Computed values

With DFT-r2SCAN, we obtain for a Ga atom (with a share of the trapped electrons; neighbours O at 1.85, 1.89 and 1.91 Å; nearest metal Ga at 2.39 Å; 1.63 Å from the defect) at an O vacancy holding one H (charge -1; as H on metal; the missing O was bonded to 1 In and 2 Ga; nearest metals Ga at 1.4 Å, Ga at 1.6 Å, In at 2.4 Å, Ga at 2.9 Å and Ga at 3.4 Å) in amorphous oxide of In and Ga in the atomic ratio 1:5 (remark: not checked against measurements; a learned potential made the glass; metals trap two of the electrons, and in HSE06 such forms are almost never as stable as charge +1; without the cell's charged background, about 0.2 eV higher per unit of positive charge; with the core hole its sign may differ) an initial-state Ga 1s binding-energy shift (relative to its element's mean in the defect-free film) of -0.23 eV and an initial-state Ga 1s binding-energy shift (relative to the same atom without the defect) of -0.12 eV.
Calculations on a Zn atom (bonded to 4 O at 1.91 to 2.04 Å) (the lower in coupling of 2 such) in amorphous oxide of In and Zn in the atomic ratio 1:5 (non-defective cell, melt-quench realization 4) with DFT-r2SCAN (remark: such values missed their lab check; a learned potential made the glass) yield a quadrupole coupling C_Q of ⁶⁷Zn of 16.1 MHz and a field-gradient asymmetry η of 0.76.